DFT results

According to GGA-PBEsol, the YCo2B2C (110) surface (#139) (non-spin-polarized) has an electron work function of 3.78 eV.
According to r²SCAN, the RaY2F8 (130) surface (#12) has a surface energy γ of 0.62 J/m².
At the r²SCAN level, LiVF4 (P21/c) shows a mean free path above which phonons carry half of the heat at 300 K (Boltzmann transport, r²SCAN) of 7.8 nm and a fractional four-phonon contribution to the inverse lifetime of heat-carrying phonons at 300 K from Boltzmann transport theory at the r2SCAN level of 11.7 %.
At the DD-r2SCANH with spin-orbit coupling level, Ba2Si5N8 (#31) shows a DD-r2SCANH minimum direct gap minus fundamental gap of 0.00 eV.
According to r²SCAN, Cu2Ga2Se3S (C2) has a formation enthalpy of -0.60 eV per atom.
At the G₀W₀@r2SCAN level, KNbOI4 (#5) shows an onset energy of fast electron-initiated impact ionization (G0W0) of 7.73 eV, a calculated G0W0 quasiparticle gap used in the ionisation rate calculation of 2.58 eV, a G0W0 onset energy for rapid impact ionization by hot holes of 11.6 eV and a hot-electron lifetime 15 eV above the conduction band edge (G0W0) of 1.02 fs.
At the r²SCAN level, gallium(III) phosphate (GaPO4) (#82) shows a min. mode Gruneisen parameter at Γ (wavenumbers over 50 cm⁻¹) of -0.16, a Grüneisen constant of the highest-wavenumber vibration at the Brillouin zone centre of 0.04, a frequency shift per unit pressure of the highest Gamma-point phonon of 1.66 cm⁻¹ per GPa, a frequency of the highest optical mode at q = 0 neglecting LO–TO splitting of 1065 cm⁻¹, a dω/dP of the highest-frequency Raman mode of 1.66 cm⁻¹ per GPa and a bulk modulus under hydrostatic pressure of 25 GPa.
At the PBEsol, with the gap widened to HSE06's level, AgZn2GaSe4 (I-42m) shows a high-frequency dielectric constant with the band gap corrected to the HSE06 value of 6.8 and a total (electronic + ionic) dielectric constant with the gap shifted to that of HSE06 of 10.0.
At the r²SCAN level, hexagonal close-packed titanium shows a phonon-limited resistivity at 300 K along the most conductive direction (r2SCAN, with any spin-orbit correction) of 45.58 micro-ohm cm and an electron–phonon resistivity ρ_e-ph at 300 K times mass density of 215.3 μΩ cm g/cm³.
According to HSE, AgIn2AsSe2 (#119) has a calculated minimum direct band gap of 0.54 eV and a calculated E_g (with SOC) of 0.45 eV.
According to r2SCAN+rVV10, cubic K2Sn2O3 has a BTE-calculated LTC along the a axis at 300 K using r2SCAN of 1.51 W/m-K, a r2SCAN lattice thermal conductivity κ_L in the b direction at 300 K from the phonon Boltzmann equation of 1.51 W/m-K, a lattice thermal conductivity κ_L in the c direction at 300 K from the phonon BTE with the r2SCAN functional of 1.51 W/m-K, a mean free path above which phonons carry half of the heat at 300 K (Boltzmann transport, r²SCAN) of 25.9 nm, a direction-averaged phonon thermal conductivity of the isotopically pure crystal at 300 K from the Boltzmann transport equation with r2SCAN of 1.51 W/m-K and a fractional four-phonon contribution to the inverse lifetime of heat-carrying phonons at 300 K from Boltzmann transport theory at the r2SCAN level of 11.0 %.
According to Boltzmann equation in r2SCAN+rVV10, with Pb's mass set to 118.7, lead selenohypodiphosphate (Pb2P2Se6) (#14) (temperature: 300, mass of: Pb, mass: 118.7) has a coherence fraction κ_C/(κ_P + κ_C) at 300 K from r2SCAN BTE calculations with one element's mass modified of 33.97 %, a four-phonon scattering fraction for heat-carrying modes at 300 K from the Boltzmann transport equation with r2SCAN and an altered atomic mass for one element of 23.4 %, a phonon mean free path at 50% cumulative lattice thermal conductivity at 300 K (BTE, r2SCAN, one element's mass changed) of 12.4 nm, a BTE-calculated LTC along the a axis at 300 K using r2SCAN with one element assigned a different mass of 0.47 W/m-K, a b-direction κ_ph at 300 K from the Peierls–Boltzmann equation at the r²SCAN level, with one element assigned a different atomic mass of 0.43 W/m-K and a lattice thermal conductivity along the c axis at 300 K (BTE, r2SCAN, one element's mass modified) of 0.53 W/m-K.
According to r2SCAN, with independent particles, Dy3Ga4 (#71) has a film extinction coefficient at 193 nm of 2.46, a real part of the film's complex refractive index at 193 nm of 1.42 and an absorber thickness for OD = 3 at λ = 193 nm of 44 nm.
At the G₀W₀@r2SCAN level, zirconium(IV) telluride (ZrTe2) (#164) shows an inelastic lifetime τ of 2 eV electrons in the G0W0 approximation of 4.0 fs, an electron inelastic mean free path λ at 2 eV in the G0W0 approximation of 1.5 nm, an electron inelastic mean free path λ at 5 eV in the G0W0 approximation of 1.35 nm, a quasihole lifetime at 2 eV from one-shot GW of 7.0 fs and a G0W0 hole inelastic mean free path at 2 eV of 3.0 nm.
At the r²SCAN level, the (103) surface of Gd2ICl5 (Amm2) shows a surface energy γ of 0.08 J/m².
According to perturbation theory (r2SCAN), Cd2ZnSe3 (#36) (temperature: 900, bands: hse06, carriers: electrons, doping: 19) has an optical dielectric constant (AMSET input) of 6.4.
At the r²SCAN level, Ti3Mn2In (#123) shows a rigidity modulus of 74 GPa and an E of 191 GPa.
At the r²SCAN level, InAl7N8 (Cm) shows a net magnetic moment μ of 0.00 μB/atom.
At the r²SCAN level, LaCu9Ga2 (#141) shows an electrical resistivity due to phonon scattering at 300 K in the direction of highest conductivity, calculated with r²SCAN of 27.27 micro-ohm cm.
At the r²SCAN level, Hf4CdZn (#65) shows an incompressibility of 113 GPa.
According to perturbation theory (r2SCAN), Mg2Te3O8 (C2/c) has an optical dielectric constant (AMSET input) of 3.7.
At the r²SCAN level, the (100) facet of manganese monotelluride (MnTe) (#216) (remark: may be polar) shows a surface energy γ of 1.40 J/m².
According to GGA-PBEsol, MgGa2Te2Se2 (#5) (temperature: 300) has a lattice thermal conductivity along the most conductive direction at 300 K from the Boltzmann transport equation with PBEsol of 4.00 W/m-K, a directionally averaged isotopically pure lattice thermal conductivity κ_lat at 300 K from the Boltzmann transport equation with the PBEsol functional of 3.64 W/m-K, a four-phonon scattering fraction for heat-carrying phonons at 300 K (BTE, PBEsol) of 9.0 %, a MFP above which phonons contribute half of κ_L at 300 K from the Boltzmann transport equation with PBEsol of 53.3 nm, a κ_lat (a axis, 300 K, PBEsol BTE) of 3.55 W/m-K and a PBEsol phonon thermal conductivity in the b direction at 300 K from Boltzmann transport theory of 4.00 W/m-K.
According to HSE06, of the electrons alone, at long wavelengths, potassium triniobate (KNb3O8) (#14) has a Δn of 0.105 and a refractive index of 2.067.